Calculated properties

revPBE predicts that trigonal GaAlN2 (P3m1, No. 156) has a static relative permittivity of 9.9.